Calculated properties

[HSE06] Co1 La1 Zn1 (P-6m2) (remark: doubtful: the cell is unstable against strain in DFT): C11 = 48.19 GPa, C12 = 148.4 GPa, C13 = 56.38 GPa, C33 = 86.52 GPa, C44 = 20.06 GPa
[PET-OMat-S (machine-learned potential)] Co2 Ni1 Pt1 Ru2 (P4/mmm) (remark: doubtful: the cell is unstable against strain in DFT): C11 = 147.0 GPa, C12 = 299.9 GPa, C13 = 180.3 GPa, C33 = 253.1 GPa, C44 = 138.9 GPa